HSE06 gives a neutral missing copper atom (VCu) in Al3CuNi4 (space group P4/mmm, No. 123) (32-atom simulation cell) a N(E) within ~0.4 eV of EF of 0.321 states/eV per atom.
r2SCAN gives Ni2PtCoGe2 (space group P4mm, No. 99) a N(E) within ~0.4 eV of EF of 0.801 states/eV per atom.
r2SCAN predicts that indium substituting for tin (InSn) (next to 1 S, 3 Se and 2 Te) in Sn2SSe2Te (space group Imm2, No. 44) (1/12 substitution) has a N(E) within ~0.4 eV of EF of 0.151 states/eV per atom.
BLYP predicts that a neutral missing platinum atom (VPt) (site 2 of 3) in Pt2RhMg3 (space group P-3m1, No. 164) (48-atom simulation cell) has a N(E) within ~0.4 eV of EF of 0.274 states/eV per atom.
mBEEF predicts that a neutral Sc-on-In antisite (12-fold site) in ScAuIn5 (space group P4/mmm) (28-atom cell) has a N(E) within ~0.4 eV of EF of 0.440 states/eV per atom.
WC predicts that Hf substituting for Ta in Ta3Ni (space group Pm-3n) (1 in 24) has a N(E) within ~0.4 eV of EF of 0.961 states/eV per atom.
PBEsol gives Cu4Y3Si2Ge2 (space group Cm, No. 8) a N(E) within ~0.4 eV of EF of 0.244 states/eV per atom and a ΔE_mix vs. Immm Y3Cu4Si4 and Immm Y3Cu4Ge4 of 0.818 meV atom⁻¹.
PBEsol predicts that the neutral manganese self-interstitial (Mn(i)) in FeMn4Ge3 (space group P-31m, No. 162) (32-atom simulation cell) (remark: doubtful) has a N(E) within ~0.4 eV of EF of 0.788 states/eV per atom, a spin polarization ratio near the Fermi energy of -14.80 %, a net μ_spin per cell of 40.75 μB and a largest single-site spin moment (m_max) of 2.898 μB.
r2SCAN+D3(BJ)-ATM gives a neutral C vacancy (site 2 of 4) in Hf7TiC8 (space group P4/mmm) (32-atom cell) a N(E) within ~0.4 eV of EF of 0.169 states/eV per atom.
r2SCAN gives a neutral Al vacancy in YAu2Al2 (space group I4/mmm) (25-atom cell) a N(E) within ~0.4 eV of EF of 0.472 states/eV per atom.
PBEsol predicts that antimony substituting for iridium (SbIr) (site 2 of 2) in Ir3Fe (space group P4/mmm, No. 123) (1/24 substitution) has a N(E) within ~0.4 eV of EF of 1.085 states/eV per atom, a spin polarization ratio near the Fermi energy of 1.34 % and a largest single-site spin moment (m_max) of 2.438 μB.
HSE06 predicts that cobalt substituting for chromium (CoCr) in CrMo3 (space group Pm-3n, No. 223) (1/8 substitution) has a N(E) within ~0.4 eV of EF of 0.525 states/eV per atom.